[r²SCAN] Mg segregated at the Σ5 (210)[001] symmetric tilt grain boundary in fcc Cu, Cu-site substitution, d = 1.1 Å from the GB plane, GB area per solute 0.86 nm² (remark: this method missed its lab check): dopant or impurity segregation energy, bulk Cu substitutional site as zero (negative if trapped) = -0.01 eV